DFT results

crystal & space group & method & remark & result \\
\hline
Co4 Ga3 Ti1 & No. 139 & DFT (r2SCAN) & - & magnetic moment 0.00 μB/atom \\
amorphous Ho$_{0.7}$Si$_{0.3}$O$_{1.41}$N$_{0.16}$ gate dielectric on GaN & - & dielectric-dependent PBE0 & a learned potential made the glass; 4f levels left out & calculated E$_g$,ins 5.59 eV \\
P6/mmm YB2(10-11) on I-42d SiO2(001) & - & r2SCAN+rVV10 with HSE06 band edges & this method failed a lab check: a barrier's change between two metals on one substrate & n-type Schottky barrier 3.01 eV; p-type Schottky barrier 4.82 eV \\
Pm-3m HfIr3(100) on Fm-3m TmN(100) & - & r2SCAN+rVV10 & - & shortest distance across the interface 2.30 Å; interface dipole 1.67 eV \\